DFT results

orthorhombic CoCrO$_{4}$ (#63)
functional: r2SCAN+U
mass density: 4.07 g/cm3
energy relative to competing phases: -40 meV per atom
experiment: CoCrO4 (phase not stated): density = 4 g/cm³ (298 K)

orthorhombic La$_{2}$MgZn$_{2}$ (#65)
functional: DFT (r2SCAN)
mass density: 5.45 g/cm3
energy relative to competing phases: 33 meV per atom
cohesive energy per atom: 2.77 eV atom⁻¹
D(E$_{F}$): 0.96 per eV per atom

tetragonal Pd$_{2}$Se$_{2}$Ta$_{11}$W$_{3}$ (#99)
functional: r2SCAN+rVV10
mass density: 15.43 g/cm3
energy relative to competing phases: 6 meV per atom
cohesive energy per atom: 7.59 eV atom⁻¹
D(E$_{F}$): 0.49 per eV per atom

orthorhombic PdPtSi (#62)
functional: DFT (r2SCAN)
mass density: 12.57 g/cm3
energy relative to competing phases: -22 meV per atom
cohesive energy per atom: 5.56 eV atom⁻¹
D(E$_{F}$): 0.18 per eV per atom

monoclinic MnNaSe$_{2}$ (#12)
functional: DFT (r2SCAN)
mass density: 4.53 g/cm3
energy relative to competing phases: -14 meV per atom
cohesive energy per atom: 3.35 eV atom⁻¹

monoclinic F$_{2}$Hg$_{7}$O$_{6}$ (#5)
functional: r2SCAN+D4
mass density: 10.48 g/cm3

monoclinic Ag$_{4}$FNiO$_{2}$ (#12)
functional: DFT-PBEsol
mass density: 8.85 g/cm3
D(E$_{F}$): 0.30 per eV per atom

monoclinic CeO$_{8}$PbSr$_{4}$ (#10)
functional: DFT (r2SCAN)
mass density: 6.11 g/cm3
energy relative to competing phases: 3 meV per atom
cohesive energy per atom: 5.42 eV atom⁻¹